{"compound": "rhombohedral MgRh2IrO6", "space_group": "R3", "method": "r2SCAN", "rms displacement at 298 K (Mg, c) [Å]": 0.070, "rms displacement at 298 K (Mg, perpendicular to c) [Å]": 0.068, "rms displacement at 298 K (Rh, c) [Å]": 0.052, "rms displacement at 298 K (Rh, perpendicular to c) [Å]": 0.049, "rms displacement at 298 K (Ir, c) [Å]": 0.050, "rms displacement at 298 K (Ir, perpendicular to c) [Å]": 0.046}
{"compound": "orthorhombic Ba2Cu2O5", "space_group": "Pna21", "method": "r2SCAN", "rms displacement at 298 K (O, a) [Å]": 0.110, "rms displacement at 298 K (O, b) [Å]": 0.129, "rms displacement at 298 K (O, c) [Å]": 0.094}